Simulation summary

When HfZrTi₂N₄ (I4/mmm, #139) is calculated with PBE, the electronic density of states near the Fermi level (within about 0.2 eV) is 0.393 states/eV per atom. When Hf₃ZrO₈ (P-42m, #111) is calculated with PBE, the calculated largest eigenvalue gap in the neighborhood of the Fermi level is 4.446 eV and the calculated E_LUMO − E_HOMO is 4.446 eV.